First-principles data

Ce2AcCuN4 (Cmcm) by r2SCAN shifted to the HSE06 gap → long-wavelength refractive index 3.15, high-frequency relative permittivity 9.90, n(589 nm) 3.84, birefringence in the long-wavelength limit 0.080, double refraction for 589 nm light 0.323, direct-transition absorption onset at α = 1 × 10⁴ cm⁻¹ 1.84 eV
B2TeO6 (P2_1/c) by r2SCAN shifted to the HSE06 gap → long-wavelength refractive index 1.62, high-frequency relative permittivity 2.63, n(589 nm) 1.64, birefringence in the long-wavelength limit 0.076, double refraction for 589 nm light 0.079, Abbe's number 50
NaSbO2 (C2/c) by r2SCAN shifted to the HSE06 gap → long-wavelength refractive index 2.04, high-frequency relative permittivity 4.16, n(589 nm) 2.14, birefringence in the long-wavelength limit 0.177, double refraction for 589 nm light 0.235, direct-transition absorption onset at α = 1 × 10⁴ cm⁻¹ 2.74 eV
NiPdTeO6 (P4_2nm) by r2SCAN+U shifted to the HSE06 gap → long-wavelength refractive index 2.65, high-frequency relative permittivity 7.01, n(589 nm) 3.08, birefringence in the long-wavelength limit 0.216, double refraction for 589 nm light 0.193, direct-transition absorption onset at α = 1 × 10⁴ cm⁻¹ 2.21 eV
Fr3Hg2Cl2F5 (I4/mmm) by r2SCAN+rVV10 shifted to the HSE06 gap → long-wavelength refractive index 1.75, high-frequency relative permittivity 3.07, n(589 nm) 1.78, birefringence in the long-wavelength limit 0.074, double refraction for 589 nm light 0.081, Abbe's number 32
NaLi2AcAs2 (P-3m1) by r2SCAN shifted to the HSE06 gap → long-wavelength refractive index 2.98, high-frequency relative permittivity 8.89, n(589 nm) 3.78, birefringence in the long-wavelength limit 0.003, double refraction for 589 nm light 0.216, direct-transition absorption onset at α = 1 × 10⁴ cm⁻¹ 1.76 eV
C22H42Cl4N4Pd (C2/m) by r2SCAN+rVV10 shifted to the HSE06 gap → long-wavelength refractive index 1.66, high-frequency relative permittivity 2.76, n(589 nm) 1.69, birefringence in the long-wavelength limit 0.079, double refraction for 589 nm light 0.084, Abbe's number 35
Rb2Ho2PaSe6 (C2/m) by r2SCAN+rVV10 shifted to the HSE06 gap → long-wavelength refractive index 2.17, high-frequency relative permittivity 4.71, n(589 nm) 2.36, birefringence in the long-wavelength limit 0.163, double refraction for 589 nm light 0.320, direct-transition absorption onset at α = 1 × 10⁴ cm⁻¹ 2.15 eV